Within LDA on r2SCAN+rVV10 geometries, a free-standing rutile (P42/mnm) TiO₂(101) slab with 7 cation layers (zero adsorbate coverage) (remark: not checked against measurements; these methods wrongly put other TiO2 phases below rutile) is found to have a relative energy E_rel (bulk P42/mnm rutile = 0) of 309.1 meV per cation.